Computed values

With r2SCAN+rVV10, we obtain for the Sb(0001)/B-type pentoxide-structured Nb$_2$O$_5$(110) interface a spacing of 2.43 Å.
With HSE06 with spin–orbit coupling, we obtain for Ge/Al0.4375Ga0.5625As on GaAs(110) a hole barrier from the first layer into the second of 0.876 eV, a calculated first layer's gap of 0.711 eV and a calculated second layer's gap of 1.92 eV.
Calculations on the Zn$_{0.1875}$Cd$_{0.8125}$Se/Cd$_{0.6875}$Mg$_{0.3125}$S$_{0.9375}$Te$_{0.0625}$ heterojunction (substrate: InP(001)) with HSE06 with spin–orbit coupling yield an electron barrier from the first layer into the second of 0.383 eV, a hole barrier from the first layer into the second of 0.431 eV, a calculated first layer's gap of 1.46 eV and a calculated second layer's gap of 2.27 eV.
Calculations on a film of tetragonal RbN$_3$(100) on tetragonal SnO$_2$(100), lattice match 2 with r2SCAN+rVV10 yield a work of separation of 0.638 J/m², a shortest distance across of 2.23 Å and an interface dipole of -1.81 eV.
Calculations on MgZn$_2$S$_3$ (#36) with hybrid DFT (HSE06) yield a least vertical distance from the electrons' band to the next, near its edge, in HSE06, up to 5 eV of 0.92 eV.
Calculations on a film of cubic YPd$_3$(110) on cubic ScPd$_3$(110), lattice match 3 with r2SCAN+rVV10 yield a work of separation of 4.24 J/m², a shortest distance across of 2.78 Å and a contact potential of 0.686 eV.
With r2SCAN+rVV10, we obtain for a CaI$_2$/GeI$_2$ van der Waals heterostructure a binding energy of 8.50 meV/Å², a spacing of 3.82 Å and an interface dipole of -0.0139 eV.
Calculations on P6/mmm NbB2(10-11) on P63/mmc Ti(10-10) with r2SCAN+rVV10 yield a work of separation of 4.54 J/m², a shortest distance across of 2.24 Å and a contact potential of 0.465 eV.
With r2SCAN+rVV10 with HSE06 band edges, we obtain for cubic MgSe(100) on top of antiferroelectric PbZrO$_3$(001) a valence offset (film less substrate) of 1.42 eV and a conduction offset (film less substrate) of 0.424 eV.
With r2SCAN+rVV10, we obtain for a film of CsCl-type HoRh(110) on body-centered cubic W(110) a work of separation of 3.70 J/m², a shortest distance across of 2.51 Å and a contact potential of -1.16 eV.
With r2SCAN+rVV10, we obtain for a film of monoclinic NbSb$_2$(001) on cubic YNiBi(110) a shortest distance across of 2.46 Å and an interface dipole of 0.0507 eV.
Calculations on Im-3m Ir3Ge7(110) on F-43m CdSe(110) with r2SCAN+rVV10 (remark: this method failed a lab check: work of separation) yield a work of separation of 1.08 J/m².
Calculations on a film of tetragonal CrO$_2$(110) on monoclinic MoTe$_2$(001) with r2SCAN+rVV10 yield a work of separation of 0.529 J/m², a shortest distance across of 2.69 Å and a contact potential of 1.49 eV.
Calculations on a film of tetragonal Sn(100) on cubic ScPt(110) with r2SCAN+rVV10 yield a work of separation of 1.81 J/m², a shortest distance across of 2.69 Å and a contact potential of 0.467 eV.
Calculations on a film of cubic CoSi(111) on hcp Er(0001) with r2SCAN+rVV10 yield a work of separation of 4.45 J/m², a shortest distance across of 2.67 Å and a contact potential of 1.54 eV.
Calculations on a film of face-centered cubic Ac(100) on cubic InAs(100) with r2SCAN+rVV10 yield a shortest distance across of 3.06 Å.
Calculations on cubic ZnS(110) on top of cubic antiperovskite Sr$_3$BiN(110) with r2SCAN+rVV10 with HSE06 band edges yield a valence offset (film less substrate) of -2.55 eV and a conduction offset (film less substrate) of 0.130 eV.
Calculations on P3221 SiO2(10-11) on Fm-3m CsF(110), fit 2 with r2SCAN+rVV10 with HSE06 band edges yield a valence offset (film less substrate) of -1.15 eV and a conduction offset (film less substrate) of -0.636 eV.
Calculations on a film of columbite-type CaNb$_2$O$_6$(100) on orthorhombic CaNb$_2$O$_4$(010) with r2SCAN+rVV10 yield a work of separation of 3.04 J/m², a shortest distance across of 2.22 Å and an interface dipole of -2.83 eV.
Calculations on a film of cubic HfRu(110) on hexagonal Al$_4$SiC$_4$(10$\bar{1}$0) with r2SCAN+rVV10 (remark: this method failed a lab check: work of separation) yield a work of separation of 3.40 J/m².
With r2SCAN+rVV10, we obtain for a film of B1 ThSe(100) on fcc Cu(100), lattice match 2 a work of separation of 1.54 J/m², a shortest distance across of 2.61 Å and a contact potential of -1.50 eV.
With r2SCAN+rVV10 with HSE06 band edges, we obtain for a PtTeSe/MoO$_3$ van der Waals heterostructure (remark: unreliable, as it has next to no gap) an electron barrier from the lower sheet into the upper of 0.808 eV.
Calculations on a film of monoclinic LuTaO$_4$(010) on hexagonal MgTe(10$\bar{1}$0) with r2SCAN+rVV10 yield a work of separation of 0.521 J/m², a shortest distance across of 2.05 Å and an interface dipole of -0.935 eV.
With r2SCAN+rVV10, we obtain for a film of orthorhombic TiGe$_2$(111) on rhombohedral CaUO$_4$(01$\bar{1}$2) (remark: this method failed a lab check: work of separation) a work of separation of 0.857 J/m².